DFT results

When the reaction Mo(N(CH3)2)2(NH)* → Mo(N(CH3)2)(NH)* + N(CH3)2* on Mo/N-terminated β-Mo2N(001) is calculated with harmonic transition-state theory on r2SCAN+rVV10//rev-vdW-DF2 (remark: the same calculation in rev-vdW-DF2 missed its lab check on barriers; only an estimate, as no saddle converged), the log10 of the rate constant of the forward reaction in s⁻¹ at 200 °C is 7.2, the log10 of the rate constant of the forward reaction in s⁻¹ at 300 °C is 8.2, the log10 of the rate constant of the forward reaction in s⁻¹ at 400 °C is 8.9 and the log10 of the reverse rate constant in s⁻¹ at 300 °C, per site at unit coverages is 8.4.

When the reaction Al(acac)(CH3)2* → Al(acac)(CH3)* + CH3* on Mo(321) (acac: acetylacetonate) is calculated with harmonic transition-state theory on rev-vdW-DF2 (remark: this method missed its lab check on barriers; a stray imaginary mode, so a lower structure may lie near; the barrier may be far too high, as the path may not begin at the reactant's lowest pose; no saddle was found on the path), the log10 of the rate constant of the forward reaction in s⁻¹ at 200 °C is 6.8, the log10 of the rate constant of the forward reaction in s⁻¹ at 300 °C is 7.9, the log10 of the rate constant of the forward reaction in s⁻¹ at 400 °C is 8.7, the log10 of the reverse rate constant in s⁻¹ at 300 °C, per site at unit coverages is 3.6 and the log10 of the fraction of gas-phase collisions with the surface that lead to reaction at 300 °C is 0.0.

When CNH* → CN* + H* on Cu(111) is calculated with harmonic transition-state theory on optB88-vdW//rev-vdW-DF2 (remark: the same calculation in rev-vdW-DF2 missed its lab check on barriers), the log10 of the rate constant of the forward reaction in s⁻¹ at 200 °C is 3.8, the log10 of the rate constant of the forward reaction in s⁻¹ at 300 °C is 5.3, the log10 of the rate constant of the forward reaction in s⁻¹ at 400 °C is 6.4 and the log10 of the reverse rate constant in s⁻¹ at 300 °C, per site at unit coverages is 2.8.

We ran harmonic transition-state theory on RPBE//rev-vdW-DF2 on the elementary step CH3CC* → CH2CC* + H* on the Si-terminated (011) surface of IrSi (axes b < a < c) and found that its log10 of the rate constant of the forward reaction in s⁻¹ at 200 °C is 0.3, its log10 of the rate constant of the forward reaction in s⁻¹ at 300 °C is 2.4, its log10 of the rate constant of the forward reaction in s⁻¹ at 400 °C is 4.0 and its log10 of the reverse rate constant in s⁻¹ at 300 °C, per site at unit coverages is 5.8.

When CH3C(CH)OH* → CH3C(CH)O* + H* on Al/Rh-terminated RhAl(110) is calculated with harmonic transition-state theory on r2SCAN+rVV10//rev-vdW-DF2 (remark: the same calculation in rev-vdW-DF2 missed its lab check on barriers), the log10 of the rate constant of the forward reaction in s⁻¹ at 200 °C is 9.4, the log10 of the rate constant of the forward reaction in s⁻¹ at 300 °C is 10.1, the log10 of the rate constant of the forward reaction in s⁻¹ at 400 °C is 10.6 and the log10 of the reverse rate constant in s⁻¹ at 300 °C, per site at unit coverages is 2.0.

When PF2O* → PF2* + O* on Rh(111) is calculated with harmonic transition-state theory on RPBE//rev-vdW-DF2, the log10 of the rate constant of the forward reaction in s⁻¹ at 200 °C is -4.0, the log10 of the rate constant of the forward reaction in s⁻¹ at 300 °C is -1.1, the log10 of the rate constant of the forward reaction in s⁻¹ at 400 °C is 0.9 and the log10 of the reverse rate constant in s⁻¹ at 300 °C, per site at unit coverages is 2.0.

We ran harmonic transition-state theory on rev-vdW-DF2 on the reaction SiH2N(C(CH3)(NCH3))(CH3)* → SiHN(C(CH3)(NCH3))(CH3)* + H* on Co(0001) (remark: this method missed its lab check on barriers) and found that its log10 of the rate constant of the forward reaction in s⁻¹ at 200 °C is 12.0, its log10 of the rate constant of the forward reaction in s⁻¹ at 300 °C is 12.1, its log10 of the rate constant of the forward reaction in s⁻¹ at 400 °C is 12.2 and its log10 of the reverse rate constant in s⁻¹ at 300 °C, per site at unit coverages is 10.4.

When the reaction SiHI2* → SiHI* + I* on Ru/Si-terminated CsCl-type RuSi(110) is calculated with harmonic transition-state theory on optB88-vdW//rev-vdW-DF2 (remark: the same calculation in rev-vdW-DF2 missed its lab check on barriers), the log10 of the rate constant of the forward reaction in s⁻¹ at 200 °C is 9.1, the log10 of the rate constant of the forward reaction in s⁻¹ at 300 °C is 9.7, the log10 of the rate constant of the forward reaction in s⁻¹ at 400 °C is 10.2 and the log10 of the reverse rate constant in s⁻¹ at 300 °C, per site at unit coverages is 10.2.

When the reaction Al(N(CH3)2)F2* → AlF2* + N(CH3)2* on Al/Ni-terminated NiAl(110) is calculated with harmonic transition-state theory on r2SCAN+rVV10//rev-vdW-DF2 (remark: the same calculation in rev-vdW-DF2 missed its lab check on barriers), the log10 of the rate constant of the forward reaction in s⁻¹ at 200 °C is 2.2, the log10 of the rate constant of the forward reaction in s⁻¹ at 300 °C is 4.2, the log10 of the rate constant of the forward reaction in s⁻¹ at 400 °C is 5.6, the log10 of the reverse rate constant in s⁻¹ at 300 °C, per site at unit coverages is 11.1 and the log10 of the fraction of gas-phase collisions with the surface that lead to reaction at 300 °C is 0.0.

We ran harmonic transition-state theory on rev-vdW-DF2 on the fragmentation of adsorbed CHOH into CH and OH adspecies on Al-terminated RuAl(100) (remark: this method missed its lab check on barriers) and found that its log10 of the rate constant of the forward reaction in s⁻¹ at 200 °C is 12.9, its log10 of the rate constant of the forward reaction in s⁻¹ at 300 °C is 12.9, its log10 of the rate constant of the forward reaction in s⁻¹ at 400 °C is 12.9 and its log10 of the reverse rate constant in s⁻¹ at 300 °C, per site at unit coverages is -0.4.

When the surface reaction SiH3I* → SiH3* + I* on the Si-terminated MnP-type RhSi(011) surface (axes b < a < c) is calculated with harmonic transition-state theory on rev-vdW-DF2 (remark: this method missed its lab check on barriers; a pose with a barely broken bond is lower; no saddle was found on the path), the log10 of the rate constant of the forward reaction in s⁻¹ at 200 °C is 10.8, the log10 of the rate constant of the forward reaction in s⁻¹ at 300 °C is 11.5 and the log10 of the rate constant of the forward reaction in s⁻¹ at 400 °C is 12.0.

When AlHCl* → AlCl* + H* on W(110) is calculated with harmonic transition-state theory on RPBE//rev-vdW-DF2 (remark: no saddle, as the path falls straight to the products), the log10 of the rate constant of the forward reaction in s⁻¹ at 200 °C is 12.2, the log10 of the rate constant of the forward reaction in s⁻¹ at 300 °C is 12.2, the log10 of the rate constant of the forward reaction in s⁻¹ at 400 °C is 12.3 and the log10 of the reverse rate constant in s⁻¹ at 300 °C, per site at unit coverages is 10.8.